{"formula": "Ti2HfVGe2", "sg": "P-4m2", "xc": "hybrid DFT (HSE06)", "volume [Å³/atom]": 16.6}